1. the reactant complex of the gas-phase oxidative addition Ni(PF3)3 + HCl → NiHCl(PF3)3, singlet: ωB97X-D3(BJ) ΔS(298 K, 1 bar) relative to separated reactants -126.1 J/(mol K), q$_{Hirshfeld}$ (first reactant fragment) -0.21 e
2. a free-standing (001) film of 4 cation layers cut from polar orthorhombic (Pca21) HfO2, polar axis c, with 2 H2O taken up on each face and 1 × (H⁺ taken off on the positive face and H⁺ added on the negative face) per 26 Å² cell: LDA on r2SCAN+rVV10 geometries (remark: not checked against measurements) specific surface energy (mean of both faces, relative to the crystal and free H2O at 0 K) -0.6 J m-2, energy with respect to the bulk monoclinic (P21/c) phase and isolated H$_{2}$O at 0 K -206.7 meV per cation, relative energy of the parent bulk polymorph, referenced to bulk monoclinic P21/c 48.6 meV per cation
3. zincblende Si$_{0.5}$Ge$_{0.5}$ (space group No. 216), vacancy on the silicon sublattice adjacent to the hydrogen interstitial (V$_{\mathrm{Si}}$–H$_{\mathrm{i}}$), an ordered alloy, charge -1, spin 1, about C3v symmetry, nucleus: Si with 4 Ge at 2.40 Å, 2.4 Å from the atom with the most spin, mean of 3 alike: PBEsol on HSE06 geometries (remark: the isotropic part lacks core polarization) ²⁹Si isotropic hyperfine coupling constant -2.65 MHz, silicon-29 dipolar hyperfine coupling constant (A∥ − A$_{iso}$)/2 -0.91 MHz
4. adsorbed N$_{2}$ on hydroxylated anatase-TiO$_{2}$(001), 4.7 terminal OH/nm², coverage 0.78 per nm², intact: r2SCAN+rVV10 (remark: not checked against measurements; the real surface's reconstruction is left out) adsorption energy E$_{ads}$ (negative = exothermic) -0.18 eV
5. amorphous Si$_{40}$C$_{44}$H$_{60}$ (SiC:H, [H] = 42 at.%), one He atom, at one cell's bottleneck, in a ring of 12 Si and 12 C atoms, centred 1.6 Å from the nearest atom of the undisturbed glass, closest contact He to H 1.82 Å: r2SCAN+rVV10 (remark: the glass is a bond-switching model) diffusion jump length λ 4.5 Å, max. net displacement of a matrix atom in the diffusion jump 0.2 Å, single-hop migration barrier from the shallower site (coarser settings) 0.47 eV, activation energy for that single hop out of the deeper well (coarser computational settings) 0.60 eV
6. gaseous Pd(hfac)2, name: bis(hexafluoroacetylacetonato)palladium: ωB97M-V//ωB97X-D3(BJ) (remark: not checked against measurements) vertical IP 9.78 eV, adiabatic ionization energy 9.47 eV, vertical EA 1.63 eV, EA (adiabatic) 2.87 eV, anion VDE 4.03 eV
7. As substituting for Si at the coincidence interface of C54 TiSi2(001) with Ta-terminated WC-type TaN(0001), one solute atom per 1.38 nm², matched at 7:19 surface cells, rotated by 4.2°, TaN strained by -1.2% and -1.8%, with a the shortest axis and c the longest: RPBE (remark: the same calculation in r2SCAN missed its lab check; an idealized interface, with no sites tried inside the TaN; the conductor would break within itself first) Rice-Wang change in cleavage work per impurity atom (negative when embrittling), impurity left on the TiSi$_{2}$ side of the cleaved interface -0.51 eV
8. 4H-SiC, iron interstitial (Fe$_{\mathrm{i}}$), 4H polytype, charge -1, spin 1/2, about C1 symmetry, nucleus: C with 4 Si at 1.79 to 1.98 Å and 1 Fe at 2.00 Å, 2.0 Å from the atom with the most spin: hybrid DFT (HSE06) ¹³C Fermi contact term a -7.62 MHz, dipolar ¹³C hyperfine coupling constant T (A∥ = a$_{iso}$ + 2T) 2.22 MHz, atomic spin population (Voronoi partitioning) 0.016 electrons, PAW-sphere s spin population of the atom -0.001 electrons, N$_{p}$↑ − N$_{p}$↓ in the atom's PAW sphere 0.011 electrons
9. indium gallium oxide (amorphous, 1 In per 1 Ga), Ga atom (neighbours O at 1.86, 1.89 and 1.91 Å; nearest metal Ga at 3.13 Å; 1.99 Å from the defect) with the most spin in its sphere at an O vacancy (charge +1; the missing O was bonded to 3 Ga; nearest metals Ga at 2.0 Å, Ga at 2.0 Å, Ga at 2.4 Å, In at 3.4 Å and Ga at 3.7 Å): LAK on r2SCAN geometries (remark: not checked against measurements; a learned potential made the glass; it may ionize in a larger cell; the isotropic part lacks core polarization; this form is never the stable one in HSE06) ⁶⁹Ga Fermi-contact hyperfine constant 3628 MHz, principal value of A(⁶⁹Ga) with the smallest magnitude 3551 MHz, principal value of A(⁶⁹Ga) with the second-largest magnitude 3551 MHz, principal ⁶⁹Ga HFCC (largest in magnitude) 3781 MHz
10. gas-phase dissociative ionization e⁻ + GeMe3(NC4H8) → GeMe2(NC4H8)⁺ + CH3 + 2 e⁻, ligand: pyrrolidino: PBE0-D3(BJ)//ωB97X-D3(BJ) (remark: not checked against measurements) minimum energy thermochemically required for the reaction at 0 K 8.76 eV
11. gaseous MnMe(CO), name: carbonyl(methyl)manganese: ωB97X-D3(BJ) (remark: a structure keeps a stray imaginary mode) stockholder (Hirshfeld) charge on Mn 0.41 e, Hirshfeld charge of the methyl ligand -0.27 e, q$_{Hirshfeld}$(CO) -0.15 e, Hirshfeld N$_{α}$ − N$_{β}$ for the Mn atom 4.30, Hirshfeld spin population of the methyl group 0.04, Hirshfeld spin on the bound CO -0.34
12. amorphous InGaZnO4 with 6.9 OH per nm², surface Ga atom (bonded to 4 O; 2.0 Å below the surface's top heavy atom; one of 2 alike): PBEsol ΔSCF on r2SCAN+rVV10 geometries (remark: its lab check passed, but had no case like this; one small patch, and a learned potential made the glass; the surface is metastable, as it has a lower form) Ga 2p3/2 CLS relative to the substrate component 0.21 eV
13. Ir2Al9 (space group P21/c): rev-vdW-DF2 heat of formation at 298 K from harmonic phonons -0.518 eV/atom
14. gas-phase reaction SiH2Cl2 + NH3 → SiH2Cl(NH2) + HCl: r2SCAN-D4//PBE0-D3(BJ) (remark: not checked against measurements; the saddle lies below the separated products; the barrier from the reactants' complex may be much higher) H$_{TS}$ − ΣH(separated reactants) at 298 K, one step 27.1 kJ mol⁻¹
15. a-Al$_{2}$O$_{3}$ (7.2 OH/nm²), reaction O-[C4H12NSi]* + Ru(EtCp)2 → O-Ru(EtCp)* + [C4H12NSi]EtCp (Ru(EtCp)2 = bis(ethylcyclopentadienyl)ruthenium) at a full inhibitor layer of bis(dimethylamino)dimethylsilane (bound by SiMe2(NMe2)2 + H* → SiC4H12N* + C2H7N; 1.8 per nm²), less one molecule per cell,, 1.11 nm² cell: optB88-vdW//r2SCAN+rVV10 (remark: not checked against measurements; one patch of a glass that a learned potential made; the slab has a lower form) ΔE$_{rxn}$ (separated reactants → adsorbed products) 2.54 eV, energy of the separated products relative to the separated reactants 3.55 eV
16. WN (space group Pm-3m), F migration by the interstitial mechanism, at rest F takes a site of N and pushes that atom out, at the highest saddle for diffusion in three dimensions, F next to 3 W and 3 N: DFT (r2SCAN) lower local-mode energy ħω_⊥ of fluorine transverse to the path (frozen host) 88 meV, energy ħω of the higher of the two F modes transverse to the diffusion path (frozen lattice) 88 meV
17. gas-phase bond fission of TaClBr yielding TaBr + Cl: PBE0-D3(BJ)//ωB97X-D3(BJ) (remark: not checked against measurements; includes a large, rough spin-orbit shift; a ground state's spin is unsure) bond dissociation energy (BDE) at 0 K 5.31 eV
18. polar Pca2₁ phase of Hf$_{0.5}$Zr$_{0.5}$O$_{2}$ with 6.25 cat.% Sc and compensating vacancies on 1.56% of O sites, (111) film at 0% biaxial strain, one quasi-random Hf15Zr15Sc2O63 cell, uniform polarization reversal with the polar and spacer layers swapping roles: r2SCAN+rVV10 (remark: this method missed its lab check; real films switch at far lower fields) intrinsic coercive field from max. dE/dP along the path, forward switching 11.8 MV/cm, homogeneous-switching coercive field from the path's steepest slope, backward 11.4 MV/cm
19. amorphous oxide with a metal composition of In:Ga:Zn = 3:1:1, O atom (bonded to 4 In at 2.15 to 2.55 Å), defect-free, quenched sample 1: HSE06 on r2SCAN geometries (remark: such values missed their lab check; a learned potential made the glass) nuclear quadrupole coupling constant C_Q of ¹⁷O 2.68 MHz
20. Br⁻ + MoBr(CO)2⁺ ion-pair channel of gas-phase MoBr2(CO)2 under electron impact: r2SCAN-D4//ωB97X-D3(BJ) (remark: not checked against measurements; a ground state's spin is unsure) minimum energy thermochemically required for the reaction at 0 K 8.15 eV
21. initially bare AlN(10$\bar{1}$0) surface at HCl coverage of 9.7 nm⁻², 0.93 nm² cell: r2SCAN+rVV10 (remark: a rebuilt layer, which a real surface needn't reach; from a provisional projection) ⟨ICOHP⟩ of H–N bonds, added H bound to 1 N -8.78 eV, average H–N ICOBI of added H atoms coordinated to 1 N 0.83
22. amorphous Ga2O3, O atom (bonded to 3 Ga; 2.70 Å from the defect) at an O vacancy holding one H (charge -1; as H on metal; the missing O was bonded to 3 Ga; nearest metals Ga at 1.1 Å, Ga at 1.6 Å, Ga at 2.5 Å, Ga at 3.1 Å and Ga at 3.4 Å): LAK on r2SCAN geometries (remark: such values missed their lab check; a learned potential made the glass; metals trap two of the electrons, and in HSE06 such forms are almost never as stable as charge +1) nuclear quadrupole coupling constant C_Q of ¹⁷O 5.39 MHz
23. As1 Ga1 (space group No. 216), O_As at the As core of the 90° Shockley partial dislocation, Burgers vector 1/6⟨112⟩, line along ⟨110⟩, glide plane (111), core structure: glide set, with the double-period reconstruction, one defect per 16.0 Å of line: DFT (r2SCAN) distance between oxygen and its closest atom in the bulk, charge +1 2.01 Å, Löwdin atomic charge on O in the bulk (q = +1) -0.67 e
24. the reaction COH* → OH* + C* on Co/Si-terminated CoSi2(110): harmonic transition-state theory on RPBE//rev-vdW-DF2 (remark: the surface itself rearranges) lg(k$_{fwd}$/s⁻¹) at 200 °C -0.9, lg(k$_{fwd}$/s⁻¹) at 300 °C 1.4, lg(k$_{fwd}$/s⁻¹) at 400 °C 3.0, log10 of the backward rate constant in site⁻¹ s⁻¹ at 300 °C and unit coverages -4.3